DFT results

formula; case; method; remark; result
gaseous In(OiPr)3; name: triisopropoxoindium; PBE0-D3(BJ)//ωB97X-D3(BJ); not checked against measurements; "first vertical ionization energy 8.97 eV; adiabatic ionization potential 8.35 eV; adiabatic electron affinity Eea 1.40 eV; vertical detachment energy of the anion 2.37 eV"
aqueous conversion of [GeCl2(OH)2(H2O)] (trigonal bipyramidal, singlet) to [GeCl2(OH)2] (tetrahedral, singlet); balancing H2O in the liquid state; ωB97M-V/SMD//B3LYP-D4 with 12 explicit outer waters and a learned potential's vibrations; "not checked against measurements; unsure by about 10 kJ/mol"; ΔG°(25 °C) 5.0 kJ/mol
amorphous oxide with a metal composition of In:Ga:Zn = 3:1:2; "In atom (bonded to 5 O; 2.87 Å from the defect) at an O vacancy holding two H (charge +2; as one H on metal and a hydroxyl; the missing O was bonded to 1 In, 1 Ga and 2 Zn; nearest metals Zn at 1.7 Å, Ga at 2.0 Å, Zn at 2.1 Å, In at 3.0 Å and Ga at 3.4 Å)"; HSE06 on r2SCAN geometries; "such values missed their lab check, which had only other elements; a learned potential made the glass; includes a lasting rearrangement of the glass"; ¹¹⁵In C_Q 185 MHz
the aqueous oxidation of the Ge-Sn bond of GeH3-SnH3 (a cluster model of GeSn) by peracetic acid; 3 further explicit waters, etchant at 1 mol/L, one-step oxidation; ωB97M-V/C-PCM//B3LYP-D4; "this method missed its lab check; the change with temperature is unreliable; B3LYP-D4 and ωB97M-V disagree, so the saddle may be misplaced; probably too high, as this functional overestimates saddles with a long O-O bond"; log₁₀(k_TST/s⁻¹) per bond (80 °C, [etchant] = 1 M) -10.3
amorphous In-Ga oxide (In:Ga = 2:1); O atom (bonded to 3 In and 1 Ga at 1.83 to 2.60 Å) (the lower in coupling of 2 such), defect-free, quenched sample 2; HSE06 on r2SCAN geometries; "such values missed their lab check; a learned potential made the glass"; C_Q (e²qQ/h) of ¹⁷O -4.08 MHz
La-doped wurtzite AlN with La on 4.17% of cation sites; unstressed, one Al₄₆La₂N₄₈ SQS, +P to −P along the lowest unconstrained path located, 48 f.u. switched; DFT-r2SCAN; not checked against measurements; activation barrier for ferroelectric switching 75.4 meV per formula unit
gaseous BClI; name: chloroiodoboron; r2SCAN-D4//ωB97X-D3(BJ); -; adiabatic ionization potential 7.15 eV
pristine RuAl(110); "O atom (in CHO2; bonded to H and C) of reacted HCOOH (split into CHO2 (on Al and Ru) and H (on Ru)), at a coverage of 1.00/nm²"; r2SCAN ΔSCF on r2SCAN+rVV10 geometries; "its lab check passed, but had no case like this; other products may be lower"; oxygen 1s electron binding energy below the Fermi level after calibration against a single experimental peak 532.78 eV